First-principles data

We ran PBEsol ΔSCF on r²SCAN geometries on a magnesium–hydrogen defect pair (Mg_Si–H_i) in low quartz (silica) (charge -1, atom: Mg with 4 O at 1.84 to 2.07 Å, part of the defect) (remark: such values missed their lab check, which had only other elements; the frozen core may make Mg's shifts 10 to 20% too large) and found that its core-level Mg 2p binding-energy shift (relative to Mg on Si's site at charge -2) is 1.77 eV.

When the gas-phase reaction GaMe(OH)2 → Ga(OH)2 + Me is calculated with PBE0-D3(BJ) (remark: not checked against measurements), the bond dissociation enthalpy at 298 K is 308.2 kJ/mol and the reaction entropy at 298 K and 1 bar is 145 J/(mol K).

We ran r²SCAN+rVV10 on an N atom (in C6H18N3Sn; bonded to 2 C and Sn; one of 2 alike) of reacted Sn(NMe2)4 (split into C6H18N3Sn (on Ru) and C2H7N (with H from the slab, with no bond to the surface)) on H_fcc/Ru(0001) at θ_H = 1 (areal coverage of 0.99 per square nanometer) (remark: other products may be lower) and found that its bond length N-C is 1.44 Å, its bond length N-Sn is 2.05 Å and its height above the adsorbate-free surface's top heavy atom is 4.2 Å.

We ran r²SCAN+rVV10//rev-vdW-DF2 on PtCl2* + H* → PtCl* + HCl* on the Si-terminated PtSi(011) surface (b < a < c) (remark: the same calculation in rev-vdW-DF2 missed its lab check; the saddle is only one stage's, and another may be higher; DFT didn't follow the whole path) and found that its activation barrier from the separately adsorbed reactants is 1.74 eV.

When the reaction IrF2(NH2)(g) + e⁻ → IrF(NH2)⁻(g) + F(g) is calculated with r²SCAN-D4//ωB97X-D3(BJ) (remark: not checked against measurements), the thermochemical threshold energy at 0 K is 2.16 eV.

When gaseous GaBr3(NHMe2)⁺ (doublet, cation of: tribromo(dimethylamine)gallium) is calculated with ωB97X-D3(BJ), the largest Br-Ga-N angle is 112 degrees.

We ran r²SCAN-D4//ωB97X-D3(BJ) on the gas-phase dissociative electron attachment e⁻ + BMe2(CH2tBu) → BMe2⁻ + CH2tBu (remark: not checked against measurements) and found that its thermochemical threshold energy at 0 K is 4.02 eV.

When the gas-phase reaction AlMe2Cl(py) → AlMe2Cl + pyridine (py: pyridine) is calculated with ωB97M(2)//PBE0-D3(BJ) (remark: this method missed its lab check), the bond dissociation enthalpy at 298 K is 126.2 kJ/mol.

We ran DFT-r2SCAN on an extra O atom in amorphous Ta50C25N25 (in one cell, at the highest saddle of the easiest endless path, with nearby atoms Ta 1.92, Ta 2.01, Ta 2.09 Å away, without zero-point energy) (remark: not checked against measurements; a saddle's energy may be too low, if the glass itself settled; for H in metallic glasses such barriers are mostly above the measured ones; a learned potential made the glass) and found that its activation energy of permeation (per atom, from triplet O2 gas) is -1.12 eV and its activation energy of diffusion is 2.53 eV.

We ran DFT-r2SCAN on a Zn atom (bonded to 5 O; 3.71 Å from the defect) at an O vacancy holding two H (charge +2; as one H on metal and a hydroxyl; the missing O was bonded to 2 In, 1 Ga and 1 Zn; nearest metals In at 2.0 Å, In at 2.2 Å, Ga at 2.2 Å, Zn at 2.9 Å and Ga at 3.4 Å) in amorphous 3:1:2 indium-gallium-zinc oxide (remark: not checked against measurements; a learned potential made the glass; without the cell's charged background, about 0.2 eV higher per unit of positive charge; with the core hole its sign may differ) and found that its initial-state Zn 1s binding-energy shift (relative to its element's mean in the defect-free film) is 0.15 eV and its initial-state Zn 1s binding-energy shift (relative to the same atom without the defect) is 0.03 eV.

We ran DD-r²SCAN on a cobalt-for-silicon substitution (Co_Si) in zincblende Si0.5Ge0.5 (ordered alloy, ground-state structure in each charge state) (remark: not checked against measurements) and found that its transition level above valence band (-1/-2) is 0.65 eV, its pressure coefficient of the transition level's height above the valence band (-1/-2) is 13 meV/GPa and its pressure coefficient of the transition level's depth below the conduction band (-1/-2) is -30 meV/GPa.

We ran HSE06 on r²SCAN geometries on an O atom (bonded to 1 Ga and 2 Zn; 3.00 Å from the defect) at interstitial H (charge -1; as a hydroxyl; nearest metals Zn at 2.5 Å, Zn at 2.6 Å, Zn at 2.7 Å, Zn at 3.0 Å and Zn at 3.0 Å) in amorphous Ga-Zn oxide (Ga:Zn = 1:5) (remark: such values missed their lab check; a learned potential made the glass; it may ionize in a larger cell; metals trap two of the electrons, and in HSE06 such forms are almost never as stable as charge +1) and found that its quadrupole coupling C_Q of ¹⁷O is 4.92 MHz.